Simulation summary

- antifluorite sodium monosulfide: PET-MAD-S 1.6+D3(BJ) (machine-learned potential) ΔEf -1.4 eV per atom; vs experiment: formation enthalpy -364.8 kJ/mol, or -1.26 eV/atom (298 K)
- orthorhombic Hg3CdS2Se2 [Cmm2, orthorhombic]: DFT-PBEsol (remark: without LO-TO splitting) ω_max(Γ) 262 cm-1
- trigonal CaCu2AgZn2 [P-3m1, trigonal]: DFT (r2SCAN) lowest zone-center optical phonon frequency (negative if imaginary) 85.78 cm-1
- orthorhombic HfMoGe [Pnma, orthorhombic], under biaxial strain of -0.5% in the (010) plane: DFT-PBEsol (remark: without LO-TO splitting) ω_max(Γ) 314 cm-1
- hexagonal Zr3In [P63/mmc, hexagonal]: PET-OMAD-S (machine-learned potential) ΔEf -0.3 eV per atom
- 15R-zinc monosulfide, +2.4% axial strain in the [11-20] direction: MACE-MPA-0 (machine-learned potential) elastic strain energy 2.948 meV/atom, uniaxial stress σ (positive in tension) 1.933 GPa
- rhombohedral Ag4SrSb2 [R-3m, rhombohedral]: DFT (r2SCAN) (remark: without LO-TO splitting) ω_max(Γ) 140 cm-1
- NiAu [P4/nmm]: PET-OMat-S (machine-learned potential) ΔEf 0.1 eV per atom
- tetragonal Au2Ag [I4/mmm, tetragonal], same cell size and shape as Au2In: hybrid DFT (HSE06) density of states within about 0.2 eV of the Fermi energy 0.223 states/eV per atom, average Fermi velocity 14.20 10⁵ m/s
- cubic MoCo2 [Fd-3m, cubic]: DFT (r2SCAN) ΔEf 0.1 eV per atom
- YInCO [R-3m]: DFT (r2SCAN) orientationally averaged effective hole mass (harmonic average) 0.271 m₀
- BaPdAlSi2 [I-4m2], on the lattice of CaPdAlSi2: DFT (LDA) density of states within about 0.2 eV of the Fermi energy 0.231 states/eV per atom
- Pb4SeS2Te [C2/m]: hybrid DFT (HSE06) mean atomic volume 29 A^3/atom
- cubic V6AlSn [Pm-3, cubic]: hybrid DFT (HSE06) calculated bandgap energy 0.0 eV
- orthorhombic In3RhGa2 [Immm, orthorhombic]: HSEsol (remark: without LO-TO splitting) ω_max(Γ) 209 cm-1
- trigonal MgYAlSn2 [P3m1, trigonal], same cell size and shape as MgYAlGe2: DFT (r2SCAN) density of states within about 0.2 eV of the Fermi energy 0.160 states/eV per atom
- orthorhombic MgTiZnGa [Pmmm, orthorhombic]: mBEEF density of states within about 0.2 eV of the Fermi energy 0.446 states/eV per atom, average Fermi velocity 4.479 10⁵ m/s
- rhombohedral MgZnAsI [R-3m, rhombohedral]: mTASK (remark: doubtful) electron band mass 0.17 m₀
- Ti2PdAl3 [R-3m]: WC density of states within about 0.2 eV of the Fermi energy 0.868 states/eV per atom, spin polarization around the Fermi energy -7.55 %, largest on-site spin moment 0.467 Bohr magnetons
- triclinic CuAg3Si2Se6 [P1, triclinic], 1.5 GPa: PET-MAD-S 1.6 (machine-learned potential) (remark: without LO-TO splitting) ω_max(Γ) 465 cm-1
- tetragonal RbKLi2Se2 [P4mm, tetragonal], under biaxial strain of -1.5% in the (110) plane: DFT (LDA) calculated minimum vertical band gap 2.643 eV
- orthorhombic CsRbSrCaAs2 [Pmm2, orthorhombic]: rev-vdW-DF2 mixing enthalpy with respect to P-4m2 Rb2SrCaAs2 and P-4m2 Cs2SrCaAs2 3.308 meV/atom
- Cu6SnGe [P-6m2]: DFT (r2SCAN) e-ph resistivity at 300 K (I ∥ ab) 8.951 micro-ohm cm, c-axis electron-phonon resistivity at 300 K 7.225 micro-ohm cm, λ 0.323, electron mean free path at 300 K 12.46 nm
- trigonal VZrPtS6 [P3m1, trigonal]: rVV10+SOC magnetic moment per atom 0.1 Bohr magnetons per atom